Calculated properties

## ordered Ba0.5Sr0.5AgP (#164), -1.2% biaxial strain parallel to (0001)
N12 results
volume: 23.2 Å³/atom